First-principles data

formula  symmetry  case  functional  remark  maximum zone-center phonon frequency (no LO-TO splitting) [cm-1]  lab value
HfAu₄  I4/m  -  r2SCAN meta-GGA  without LO-TO splitting  137  -
alpha-GeTe  R3m  +1% uniaxial strain along [11-20]  r2SCAN meta-GGA  without LO-TO splitting  156  unstrained GeTe (rhombohedral, R3m): highest zone-centre phonon 122 cm⁻¹ (A1 mode, Raman)